With r2SCAN meta-GGA, we obtain for KGd₂H₂S₂ in P6₃/mmc a shear modulus of 33 GPa and a Young's modulus of 82 GPa.

With r2SCAN meta-GGA, we obtain for Hf5W3O19 in P-1 a shear modulus of 72 GPa and a Young's modulus of 182 GPa.

Calculations on ScNbFeAl₃ in R3̄m with r2SCAN meta-GGA yield a shear modulus of 94 GPa and a Young's modulus of 226 GPa.

Calculations on KReO₃ in Cmmm with r2SCAN meta-GGA yield a shear modulus of 68 GPa and a Young's modulus of 174 GPa.

Calculations on Mg2Ni2Ta2O9 in P-3c1 with r2SCAN+U yield a shear modulus of 81 GPa and a Young's modulus of 210 GPa.

With r2SCAN+rVV10, we obtain for Pb2BiTe3I in R3m a shear modulus of 14 GPa and a Young's modulus of 35.5 GPa.

Calculations on LiAlB₈ in Pmn2₁ with r2SCAN meta-GGA yield a shear modulus of 136 GPa and a Young's modulus of 317 GPa.

Calculations on Y₄ON₃ in R3̄m with r2SCAN+rVV10 yield a shear modulus of 120 GPa and a Young's modulus of 291 GPa.

Calculations on Sc₃B₄Sb in P6̄m2 with r2SCAN meta-GGA yield a shear modulus of 117 GPa and a Young's modulus of 277 GPa.

Calculations on Y2Ni9B in P6/mmm with r2SCAN meta-GGA yield a shear modulus of 78 GPa and a Young's modulus of 204 GPa.

With r2SCAN meta-GGA, we obtain for LiBe₂BO₄ in Pc a shear modulus of 135 GPa and a Young's modulus of 330 GPa.

Calculations on MgB₂C₂ in P3̄1m with GGA-PBEsol yield a shear modulus of 106 GPa and a Young's modulus of 260 GPa.

With GGA-PBEsol, we obtain for Sc₂Ni₂In in Cmmm a shear modulus of 41 GPa and a Young's modulus of 108 GPa.

With r2SCAN meta-GGA, we obtain for TaPd₁₀Cu₄ in C2/m a shear modulus of 56 GPa and a Young's modulus of 154 GPa.

With r2SCAN meta-GGA, we obtain for Ca₃MoO₆ in R3̄c a shear modulus of 52 GPa and a Young's modulus of 133 GPa.

Calculations on (NH₄)₃RbSn₄Cl₁₂ in P1 with r2SCAN+rVV10 yield a shear modulus of 4 GPa and a Young's modulus of 11 GPa.

Calculations on LiTiTa₃N₅ in Cmcm with r2SCAN meta-GGA yield a shear modulus of 212 GPa and a Young's modulus of 513 GPa.

With r2SCAN meta-GGA, we obtain for LaMn₂AsN in Cmcm a shear modulus of 71 GPa and a Young's modulus of 172 GPa.

With r2SCAN+rVV10, we obtain for CsHf₂Te₃Se in P2₁/m a shear modulus of 15 GPa and a Young's modulus of 39 GPa.

Calculations on CuCdAlTe3 in Cm with r2SCAN+rVV10 yield a shear modulus of 21 GPa and a Young's modulus of 56 GPa.

With r2SCAN meta-GGA, we obtain for CsGaTe₂ in C2/c a shear modulus of 9 GPa and a Young's modulus of 23 GPa.

With GGA-PBEsol, we obtain for ScZr2C3 in C2/m a shear modulus of 140 GPa and a Young's modulus of 342 GPa.

Calculations on SrCdHf₂O₆ in Pmc2₁ with r2SCAN meta-GGA yield a shear modulus of 84 GPa and a Young's modulus of 217 GPa.

With r2SCAN+U, we obtain for Mg₂TiO₄ in P4₁22 a shear modulus of 79 GPa and a Young's modulus of 204 GPa.

With r2SCAN meta-GGA, we obtain for Ti₂MoTc₂Co in P3̄m1 a shear modulus of 104 GPa and a Young's modulus of 269 GPa.

With r2SCAN meta-GGA, we obtain for karrooite (MgTi2O5) in Cmcm a shear modulus of 79 GPa and a Young's modulus of 207 GPa. Experimentally, it has a Young's modulus of 250 GPa (298 K).

With r2SCAN meta-GGA, we obtain for Al3O4(OH) in C2 a shear modulus of 151 GPa and a Young's modulus of 366 GPa.

With r2SCAN+rVV10, we obtain for Tl₂Si₂O₇ in C2/m a shear modulus of 45 GPa and a Young's modulus of 123 GPa.

Calculations on Mo₆Os₇Ir₂N₃ in Cm with r2SCAN meta-GGA yield a shear modulus of 213 GPa and a Young's modulus of 539 GPa.

Calculations on GaAlO₃ in P2₁/m with r2SCAN meta-GGA yield a shear modulus of 93 GPa and a Young's modulus of 239 GPa.

With r2SCAN+D4, we obtain for Nb₂Te in P4/nmm a shear modulus of 33 GPa and a Young's modulus of 84 GPa.

Calculations on Na2Si2Se5 in Cmcm with r2SCAN+rVV10 yield a shear modulus of 7 GPa and a Young's modulus of 19 GPa.